Crystal; Space group; System; Method; Remark; Result; experiment
tetragonal MgF2; -; (110) in-plane biaxial strain of +2%; DFT-r2SCAN; -; "lowest zone-centre optic mode frequency (negative when imaginary) 96.12 1/cm; mean electronic dielectric constant ε∞ 1.946; directionally averaged long-wavelength refractive index 1.395"; "unstrained MgF2 (P42/mnm): refractive index 1.38 (at 500 nm); unstrained MgF2 (rutile, P42/mnm): electronic permittivity 1.91"
intermetallic Ni7Cu2; P-31m, #162; -; PET-OMat-S (machine-learned potential); -; lowest zone-centre optic mode frequency (negative when imaginary) 119.6 1/cm; -
intermetallic Nb4W2RhCu; R-3m, #166; -; SevenNet-0 (machine-learned potential); -; lowest zone-centre optic mode frequency (negative when imaginary) 49.63 1/cm; -
Lu2GeTe; I-42d, #122; -; PET-OMat-S (machine-learned potential); -; lowest zone-centre optic mode frequency (negative when imaginary) 20.36 1/cm; -
CaLaNi4As4; P4/mmm; -; DFT-PBEsol; -; lowest zone-centre optic mode frequency (negative when imaginary) 33.74 1/cm; -
intermetallic RuFe3Al4; P4/mmm, #123; -; DFT-PBEsol; -; lowest zone-centre optic mode frequency (negative when imaginary) 121.7 1/cm; -
magnesium rhodium cobalt carbide (MgRh2CoC); P4/mmm, #123; -; DFT-PBEsol; -; lowest zone-centre optic mode frequency (negative when imaginary) 108.8 1/cm; -
SnSiSSe3; P21/m; -; PET-OMAD-S+D3(BJ) (machine-learned potential); doubtful: it relaxed to a cell whose proportions differ from the given one's by over 8%; lowest zone-centre optic mode frequency (negative when imaginary) 49.65 1/cm; -
intermetallic Cu4AgAl5; P4/mmm, #123; -; DFT-PBEsol; -; lowest zone-centre optic mode frequency (negative when imaginary) 31.36 1/cm; -
yttrium indium zirconium telluride (Y3In3ZrTe8); R-3m, #166; -; PET-OMAD-S (machine-learned potential); -; lowest zone-centre optic mode frequency (negative when imaginary) 40.26 1/cm; -
lithium lanthanum ruthenium oxide (Li2LaRuO6); Fm-3m, #225; -; BEEF-vdW; -; lowest zone-centre optic mode frequency (negative when imaginary) -176.3 1/cm; -
sodium lanthanum hafnium oxide (NaLaHf2O6); R3, #146; -; DFT-PBEsol; -; "lowest zone-centre optic mode frequency (negative when imaginary) 75.08 1/cm; mean electronic dielectric constant ε∞ 4.583; directionally averaged long-wavelength refractive index 2.141; birefringence Δn (ne − no) -0.045"; -
W2PbBa3O6F8; P1, #1; -; PET-OMat-S (machine-learned potential); -; lowest zone-centre optic mode frequency (negative when imaginary) 39.01 1/cm; -
ordered Cs0.5Rb0.5H; P4/mmm, #123; -; AM05; -; lowest zone-centre optic mode frequency (negative when imaginary) 25.28 1/cm; -
CdGa2AsPO7; R3; -; SevenNet-0+D3(BJ) (machine-learned potential); -; lowest zone-centre optic mode frequency (negative when imaginary) -80.07 1/cm; -
Mn4PdPtNi4; P4/m; -; PET-OMat-S (machine-learned potential); -; lowest zone-centre optic mode frequency (negative when imaginary) 112.3 1/cm; -